{"compound": "iron antimonate", "space_group": "Cmmm", "system": "uniaxial [010] strain of -1.2%", "method": "rSCAN", "magnetic moment [μB per atom]": 0.0}
{"compound": "TiV₂RuO₆", "space_group": "R3", "method": "PBEsol", "magnetic moment [μB per atom]": 0.4}
{"compound": "CoNiCu", "space_group": "Imm2", "system": "+1.5% (100) biaxial strain", "method": "PBEsol", "magnetic moment [μB per atom]": 0.7}
{"compound": "Sr₂LaRuO₆", "space_group": "R-3", "system": "-3% (11-20) biaxial strain", "method": "vdW-DF", "magnetic moment [μB per atom]": 0.3}
{"compound": "Cr2FeCoO6", "space_group": "R3", "system": "+1% biaxial strain in the (11-20) plane", "method": "PBE0", "magnetic moment [μB per atom]": 1.1}
{"compound": "cobalt phosphorus trisulfide", "system": "two-dimensional crystal", "method": "PBEsol", "magnetic moment [μB per atom]": 0.0}
{"compound": "Ba2CaMn3O9", "space_group": "Cmm2", "method": "r2SCAN", "magnetic moment [μB per atom]": 0.6}
{"compound": "Mn₃Ni₆InGa₂", "space_group": "P-3m1", "system": "+1.2% (0001) biaxial strain", "method": "PBEsol", "magnetic moment [μB per atom]": 1.0}